First-principles data

r²SCAN, from the Fermi surface gives Nb2SnC MAX phase (P63/mmc) an average Drude plasma frequency of 5.43 eV.

r²SCAN+rVV10, from the Fermi surface predicts that tetragonal KIn4 (I4/mmm) has an average Drude plasma frequency of 4.63 eV.

r²SCAN, from the Fermi surface predicts that orthorhombic Co2Si3 (Pcca) has an average Drude plasma frequency of 3.27 eV.

r²SCAN, from the Fermi surface gives rhombohedral Ta4Ru (R-3m) an average Drude plasma frequency of 5.20 eV.